1. a Si dangling bond (backed by one Ge, one O and one Si) with added CH3 near the interface of HfO2/SiO2 on Si0.75Ge0.25(001) strained to Si, 0.6 Å into the Si0.75Ge0.25 from interface 1, the upper (001) face of Si0.75Ge0.25 against SiO2: HISS (remark: one site in one model; the site was built around H, so may be tight; a lower structure may be missing; not checked against measurements) binding energy (positive if bound) relative to a free CH₃ radical, charge 0 before and after 2.76 eV, binding energy (positive if bound) relative to a free CH3 radical (Fermi level at the VBM of Si0.75Ge0.25) 2.42 eV, binding energy (positive if bound) relative to a free CH3 radical (Fermi level at mid-gap of Si0.75Ge0.25) 2.76 eV, binding energy (positive if bound) relative to a free CH3 radical (Fermi level at the CBM of Si0.75Ge0.25) 2.76 eV